crystal, symmetry, case, method, remark, Fermi contact term for ⁶⁹Ga [MHz], axial hyperfine coupling constant b of ⁶⁹Ga (with A∥ = a + 2b) [MHz]
wurtzite GaN, P63mc, "S on N's site next to a vacancy of N, charge +1, spin 1/2, about C1 symmetry, nucleus: Ga with 3 N at 1.93 to 1.95 Å, with the most spin", HSE06 hybrid DFT, the isotropic part lacks core polarization, 638, 35.3
beta-gallia, C2/m, "pair made of a substitutional Ge impurity at the Ga site and a substitutional Fe impurity at the Ga site (Ge_Ga–Fe_Ga), charge +1, spin 5/2, on the Ga site with 4 O at a mean 1.84 Å and the Ga site with 6 O at a mean 2.00 Å, about C1 symmetry, nucleus: Ga with 4 O at 1.83 to 1.86 Å, 3.28 Å from the atom with the most spin", PBEsol on HSE06 geometries, the isotropic part lacks core polarization, 9.23, 0.99